When an O vacancy in a stack of monoclinic HfO2(010) between TiN(001) electrodes with 7.5 more O per nm² (2.1 Å from the electrode's outer plane at interface 2, at a site bonded to 2 Hf + 1 Ti, 9.4×10¹³ per cm²) is calculated with LAK (remark: one site in one model; includes a wider rearrangement of the stack; not checked against measurements), the formation energy at the electrode's Fermi level (against O2 molecules) is 2.87 eV, the scavenging energy to move this site's O into the electrode (negative if favourable) (on an inner site of the electrode's N, which is pushed towards the interface or into it) is 2.30 eV, the scavenging energy to move this site's O into the electrode (negative if favourable) (in a vacancy of N that the electrode already has) is -2.31 eV and the energy to move this site's O to the nearer interface (negative if favourable) is 0.62 eV.
When Si_Hf in a stack of (010)-oriented m-HfO2 between (110)-oriented W electrodes (2.8 Å from the outermost electrode plane at interface 1, site bonded to 5 O, 9.4×10¹³ cm⁻²) is calculated with HSE (remark: one site in one model; includes another atom's leaving its site; a hybrid's energy for a metal is a doubtful reference; not checked against measurements), the formation energy at the electrode's Fermi level (against Si and hcp Hf) is 2.56 eV.